Calculated properties

vdW-DF3-opt2 run on Ba6Ag5Ga (C2/m, no. 12) finished: density of states within about 0.4 eV of the Fermi level = 0.804 states/eV per atom
DFT-LDA run on TiNb3S8 (P-3m1, no. 164) finished: density of states within about 0.4 eV of the Fermi level = 0.484 states/eV per atom, energy of mixing from TiS2 and NbS2 in the P-3m1 structure = 0.796 meV/atom
GGA-PBEsol run on beta-Ti3Au, Cd replacing Au, on 1 of 16 sublattice sites finished: density of states within about 0.4 eV of the Fermi level = 1.044 states/eV per atom
r2SCAN meta-GGA run on CoPtNi3Al3 (Pm, no. 6), neutral C at an interstitial site, simulation box of 24 atoms finished: density of states within about 0.4 eV of the Fermi level = 0.499 states/eV per atom
r2SCAN+D3(BJ)-ATM run on Sc4O5 (I4/m, no. 87), neutral H at an interstitial site, simulation box of 36 atoms finished: density of states within about 0.4 eV of the Fermi level = 0.292 states/eV per atom
r2SCAN meta-GGA run on Pt2Cu2Al (R-3m, no. 166), neutral Al vacancy, simulation box of 35 atoms finished: density of states within about 0.4 eV of the Fermi level = 0.518 states/eV per atom
r2SCAN+SOC run on Mg2YCu2Ge2 (R-3m), Sb substituting for Ge, 1 in 8 finished: density of states within about 0.4 eV of the Fermi level = 0.215 states/eV per atom
r2SCAN meta-GGA run on VW2B2 (P4/mbm) finished: density of states within about 0.4 eV of the Fermi level = 0.419 states/eV per atom
GGA-PBEsol run on Ti4C3Sb (P63/mmc), P substituting for C (site 1 of 2), 16.7% P finished: density of states within about 0.4 eV of the Fermi level = 0.436 states/eV per atom
HSE12 run on Sc3InO2 (Pmmn, no. 59), Cd replacing In, on 1 of 4 sublattice sites finished: density of states within about 0.4 eV of the Fermi level = 0.175 states/eV per atom
r2SCAN meta-GGA run on TaTi3C4 (Pm-3m, no. 221), neutral native C interstitial, simulation box of 32 atoms finished: density of states within about 0.4 eV of the Fermi level = 0.245 states/eV per atom
HISS run on Ti3AlO (Cmcm, no. 63) finished: density of states within about 0.4 eV of the Fermi level = 0.401 states/eV per atom
DFT-LDA run on TaIrCo4 (F-43m, no. 216), neutral Ir vacancy, simulation box of 24 atoms finished: density of states within about 0.4 eV of the Fermi level = 1.541 states/eV per atom, spin polarisation near the Fermi level = -40.75 %, net spin moment of the cell = 17.03 μB, largest spin moment on one atom = 1.089 μB
GGA-PBEsol run on W3Mo3Al2 (R32, no. 155), Ge replacing Al, on 1 of 8 sublattice sites finished: density of states within about 0.4 eV of the Fermi level = 0.428 states/eV per atom
HSE06 hybrid DFT run on BaCaRh2Ge2 (P4mm, no. 99) finished: density of states within about 0.4 eV of the Fermi level = 0.399 states/eV per atom
r2SCAN meta-GGA run on CaCuAs (I4_1md, no. 109), neutral antisite As on the Cu sublattice, simulation box of 30 atoms finished: density of states within about 0.4 eV of the Fermi level = 0.203 states/eV per atom